DFT results

We ran DFT-r2SCAN on a neutral Co antisite on the Hf site in Hf2Co6B (P4/mmm, no. 123) (periodic cell with 36 atoms) (remark: doubtful) and found that its average DOS within approximately ±0.4 eV of the Fermi level is 0.534 states/eV per atom, its spin polarisation near the Fermi level is -72.87 %, its total spin magnetic moment of the cell is 16.92 Bohr magnetons and its largest single-site spin moment (m_max) is 2.219 Bohr magnetons.

We ran DFT-r2SCAN on Hf3Cu4Si2 (P-62m, no. 189) and found that its average DOS within approximately ±0.4 eV of the Fermi level is 0.309 states/eV per atom.

When a neutral Al vacancy (site 2 of 2) in PdAl3 (Pnma, no. 62) (periodic cell with 32 atoms) is calculated with DFT-r2SCAN, the average DOS within approximately ±0.4 eV of the Fermi level is 0.291 states/eV per atom.

When a neutral H interstitial defect in Sc3Pd2Ge4 (C2/m, no. 12) (periodic cell with 27 atoms) is calculated with DFT-HSE06, the average DOS within approximately ±0.4 eV of the Fermi level is 0.255 states/eV per atom.

We ran DFT-PBEsol on Bi on the Al site (11-fold site) in Cu2Al3 (P-3m1, no. 164) (substituted fraction x = 1/18) and found that its average DOS within approximately ±0.4 eV of the Fermi level is 0.292 states/eV per atom.

When Li on the Pd site (10-fold site) in HfPdGa (P-62c, no. 190) (substituted fraction x = 1/12) is calculated with DFT-r2SCAN, the average DOS within approximately ±0.4 eV of the Fermi level is 0.380 states/eV per atom.

We ran DFT-PBEsol on a neutral Ti vacancy (site 1 of 3) in Ti3CrAl2C2 (P3m1, no. 156) (periodic cell with 32 atoms) and found that its average DOS within approximately ±0.4 eV of the Fermi level is 0.549 states/eV per atom, its spin polarisation near the Fermi level is -0.87 % and its largest single-site spin moment (m_max) is 0.468 Bohr magnetons.

When Al on the B site in manganese diboride (MnB2) (P6/mmm, no. 191) (substituted fraction x = 1/16) is calculated with optB86b-vdW, the average DOS within approximately ±0.4 eV of the Fermi level is 0.316 states/eV per atom, the spin polarisation near the Fermi level is 5.42 %, the total spin magnetic moment of the cell is 0.350 Bohr magnetons and the largest single-site spin moment (m_max) is 2.156 Bohr magnetons.

We ran HISS on L12 AuCu3 (Pm-3m) and found that its average DOS within approximately ±0.4 eV of the Fermi level is 0.205 states/eV per atom.

When In on the Si site in Sc5Si3 (P6_3/mcm, no. 193) (substituted fraction x = 1/12) is calculated with DFT-PBEsol, the average DOS within approximately ±0.4 eV of the Fermi level is 0.735 states/eV per atom.

We ran DFT-PBEsol on O on the B site in aluminium diboride (AlB2) (P6/mmm, no. 191) (substituted fraction x = 1/36) and found that its average DOS within approximately ±0.4 eV of the Fermi level is 0.120 states/eV per atom.

When a neutral S-on-Se antisite (site 2 of 3) in TaW3S2Se6 (P-6m2) (48-atom cell) is calculated with GFN1-xTB (tight binding), the average DOS within approximately ±0.4 eV of the Fermi level is 0.265 states/eV per atom.

When As on the Ta site in TaPd (P4/nmm, no. 129) (substituted fraction x = 1/16) is calculated with DFT-PBEsol, the average DOS within approximately ±0.4 eV of the Fermi level is 0.528 states/eV per atom.

When As on the Ta site (site 2 of 2) in 6R-tantalum(IV) selenide (R3m, no. 160) (substituted fraction x = 1/8) is calculated with mBEEF, the average DOS within approximately ±0.4 eV of the Fermi level is 0.350 states/eV per atom.

We ran DFT-PBEsol on Sn on the Cr site in L12 CrPt3 (Pm-3m, no. 221) (substituted fraction x = 1/8) and found that its average DOS within approximately ±0.4 eV of the Fermi level is 1.055 states/eV per atom, its spin polarisation near the Fermi level is 58.34 % and its largest single-site spin moment (m_max) is 2.810 Bohr magnetons.

When a neutral Ge vacancy in CuGe (P6_3/mmc, no. 194) (periodic cell with 32 atoms) is calculated with DFT-r2SCAN, the average DOS within approximately ±0.4 eV of the Fermi level is 0.316 states/eV per atom.

When Pb substituting for Sb in La2Ni4SbAs3 (P-4m2) (1 in 4) is calculated with DFT-r2SCAN, the average DOS within approximately ±0.4 eV of the Fermi level is 0.538 states/eV per atom.

When Nb2VO6 (P4_2/mnm, no. 136) is calculated with DFT-HSE06 (remark: not the ground state), the average DOS within approximately ±0.4 eV of the Fermi level is 0.061 states/eV per atom, the spin polarisation near the Fermi level is 89.78 % and the largest single-site spin moment (m_max) is 2.169 Bohr magnetons.

We ran mBEEF on MoRu4Co3 (Cmm2, no. 35) and found that its average DOS within approximately ±0.4 eV of the Fermi level is 0.933 states/eV per atom, its spin polarisation near the Fermi level is -5.96 % and its largest single-site spin moment (m_max) is 1.362 Bohr magnetons.

We ran TPSS on W on the Zr site (site 1 of 2) in Hf4Zr3Ti (Pmn2_1, no. 31) (substituted fraction x = 1/12) and found that its average DOS within approximately ±0.4 eV of the Fermi level is 1.113 states/eV per atom.

We ran TM on Zn substituting for Fe (site 2 of 3) in Fe6Co3PtNi2 (P4/mmm) (8.33% Zn) and found that its average DOS within approximately ±0.4 eV of the Fermi level is 0.813 states/eV per atom, its spin polarisation near the Fermi level is -60.68 %, its total spin magnetic moment of the cell is 43.59 Bohr magnetons and its largest single-site spin moment (m_max) is 2.828 Bohr magnetons.

When S substituting for Se (site 2 of 2) in Ba4Se2IBr (P2/m) (1 in 8) is calculated with DFT-HSE06, the average DOS within approximately ±0.4 eV of the Fermi level is 0.413 states/eV per atom.

When Rh2CuAl (P4/mmm, no. 123) is calculated with AM05, the average DOS within approximately ±0.4 eV of the Fermi level is 0.842 states/eV per atom.

We ran DFT (LDA) on AgZn5 (P-62m, no. 189) and found that its average DOS within approximately ±0.4 eV of the Fermi level is 0.191 states/eV per atom.